titanium trialuminide in I4/mmm, #139, antisite mixing between the sublattices, D022 structure, long-range order parameter 0.50, where 1 is ordered and 0 random, begun with parallel moments / GGA-PBEsol (remark: a cell changed shape, which a film might not allow; relaxed without spin) / magnetic moment magnitude averaged over atoms 0.00 Bohr magnetons / largest local magnetic moment magnitude 0.00 Bohr magnetons
RuAl in Pm-3m, randomly placed Al vacancies, 11.8 per 100 lattice sites, or 24% of the Al sites, begun with parallel moments / GGA-PBEsol (remark: relaxed without spin) / magnetic moment magnitude averaged over atoms 0.00 Bohr magnetons / largest local magnetic moment magnitude 0.01 Bohr magnetons
scandium monosilicide in Cmcm, #63, randomly distributed Si vacancies, 6.2 per 100 lattice sites, or 12% of the Si sites, begun with parallel moments / r2SCAN on PBEsol geometries (remark: from only two cells; this functional tends to overestimate metals' moments; relaxed without spin) / magnetic moment magnitude averaged over atoms 0.02 Bohr magnetons / largest local magnetic moment magnitude 0.30 Bohr magnetons
Ru<sub>2</sub>Al<sub>3</sub> in I4/mmm, #139, ruthenium atoms randomly occupying aluminum lattice sites, 6.0 per 100 lattice sites, or 10% of the Al sites, begun with parallel moments / LDA on PBEsol geometries / magnetic moment magnitude averaged over atoms 0.01 Bohr magnetons / largest local magnetic moment magnitude 1.07 Bohr magnetons
dizirconium silicide in I4/mcm, #140, randomly distributed Zr vacancies, 6.2 per 100 lattice sites, or 9% of the Zr sites, begun with parallel moments / r2SCAN on PBEsol geometries (remark: from only one cell; not fully relaxed; this functional tends to overestimate metals' moments; relaxed without spin) / magnetic moment magnitude averaged over atoms 0.04 Bohr magnetons / largest local magnetic moment magnitude 0.29 Bohr magnetons
nickel monosilicide in Pnma, #62, random substitution of nickel by vanadium, 12.0 per 100 lattice sites, or 24% of the Ni sites, begun with parallel moments / r2SCAN on PBEsol geometries (remark: some moments ended antiparallel, which may not be the lowest order; a cell changed shape, which a film might not allow; this functional tends to overestimate metals' moments) / magnetic moment magnitude averaged over atoms 0.08 Bohr magnetons / largest local magnetic moment magnitude 1.08 Bohr magnetons